Computed values

rutile titania, Fe replacing Ti (Fe_{Ti}), charge +2, spin 2, about Cs symmetry, nucleus: O with 3 Ti at 1.91 to 2.01 Å, 4.09 Å from the atom with the most spin, mean of 2 alike by r2SCAN on HSE06 geometries → Voronoi spin population of the atom 0.026 electrons
alpha-quartz SiO2 (space group P3221), Os on Si's site, charge +1, spin 1/2, about C2 symmetry, nucleus: Os with 4 O at 1.80 to 1.83 Å, part of the defect and with the most spin by PBEsol on HSE06 geometries → Voronoi spin population of the atom 0.581 electrons
beta-trisilicon tetranitride, Si–O defect pair (Si_{N}–O_{i}), charge 0, spin 1/2, on the N site with 3 Si at a mean 1.74 Å, about C1 symmetry, nucleus: Si with 1 N at 2.07 Å and 1 Si at 2.27 Å, part of the defect and with the most spin by PBEsol on HSE06 geometries (remark: this charge is never the stable one) → Voronoi spin population of the atom 0.594 electrons
4H-SiC (space group P63mc), interstitial N next to interstitial O, 4H polytype, charge +2, spin 1/2, about Cs symmetry, nucleus: Si with 1 N at 1.68 Å, 1 O at 1.74 Å and 2 C at 1.77 Å, 1.68 Å from the atom with the most spin by r2SCAN on HSE06 geometries → Voronoi spin population of the atom 0.000 electrons